PET-OMat-S (machine-learned potential) gives rhombohedral AlCu(10-10) surface (R-3m) (4.8 Å film) a surface energy of 1.06 J/m2.

DFT (PBE) gives corundum-type indium oxide(0001) surface (R-3c) (4.9 Å film) a surface energy of 1.07 J/m2.

DFT (PBEsol) gives trigonal Pb2CdS2Se(10-10) surface (P-3m1) (7.1 Å film) a surface energy of 0.43 J/m2.

rev-vdW-DF2 gives tetragonal Ti2PdZn(110) surface (P4/mmm) (4.5 Å film) (remark: doubtful: it includes the strain energy of another functional's geometry) a surface energy of 1.75 J/m2.

revPBE gives a (100)-oriented surface of tetragonal indium bismuthide (InBi) (P4/nmm) (14.7 Å film) (remark: doubtful: it includes the strain energy of another functional's geometry) a surface energy of 0.32 J/m2.

DFT (PBEsol) predicts that the (10-10) surface of MoRe (R-3m) (4.0 Å film) (remark: doubtful: it includes the strain energy of another functional's geometry) has a surface energy of 3.40 J/m2.

PET-OMat-S (machine-learned potential) predicts that hexagonal RhCo(11-20) surface (P-6m2) (6.5 Å film) has a surface energy of 2.36 J/m2.

DFT (PBEsol) gives zinc blende ZnSe(110) surface (F-43m) (17.9 Å film) a surface energy of 0.42 J/m2. Measurements on it find a surface energy of 0.6 J/m² ((110) face, fracture energy, fracture experiments).

optB88-vdW predicts that the (110) surface of AgCuIn4 (Cmme) (7.0 Å film) (remark: doubtful: it includes the strain energy of another functional's geometry) has a surface energy of 0.53 J/m2.

PBE+U predicts that the (010) surface of Ca3MnO4 (C2/m) (6.6 Å film) (remark: doubtful: it includes the strain energy of another functional's geometry) has a surface energy of 1.57 J/m2.

PET-OMAD-S (machine-learned potential) predicts that a (010)-oriented surface of orthorhombic tantalum pentoxide (Ta2O5) (Pmmn) (6.6 Å film) (remark: doubtful) has a surface energy of 0.78 J/m2.

PET-OMAD-S (machine-learned potential) predicts that rhombohedral GeSiCSn(11-20) surface (R3m) (9.4 Å film) has a surface energy of 1.18 J/m2.